Computed values

| compound | space group | system | theory | remark | surface energy per unit area [J m⁻²] |
|---|---|---|---|---|---|
| YNi4Ga2Al | R-3m | (10-10) surface, 4.6 Å film | hybrid DFT (HSE06) | doubtful: it includes the strain energy of another functional's geometry | 1.6 |